Simulation summary

r2SCAN+rVV10 run on clean (001) surface of germanium with 2×1 periodicity, reaction BH3(g) → BH2* + H* (dissociative adsorption; BH2 goes to the B atom and H to the Ge atom) at the two atoms of one dimer (bare Ge and bare B), 2.56 nm² cell (remark: the saddle covers only a later part of the step) finished: B-B distance at the transition state (a bond that the reaction forms) = 1.70 Å, H-Ge distance at the transition state (a bond that the reaction forms) = 1.61 Å, B-H distance at the transition state (a bond that the reaction breaks) = 1.70 Å, lower bound on the transition state's imaginary frequency = 262 cm-1